- PdPt2Sc4Zn (space group R-3m, no. 166): DFT (r2SCAN) electronic DOS at the Fermi energy 0.60 per eV per atom